Compound	Case	Method	Remark	Lower limit of the stable charge-state range [e]
monoclinic HfO<sub>2</sub>	N replacing O complexed with Al replacing Hf (N<sub>O</sub>–Al<sub>Hf</sub>)	HSE06	shallow levels aren't counted	-2
4H-SiC	interstitial N complexed with Cl replacing C (N<sub>i</sub>–Cl<sub>C</sub>)	HSE06	shallow levels aren't counted	-1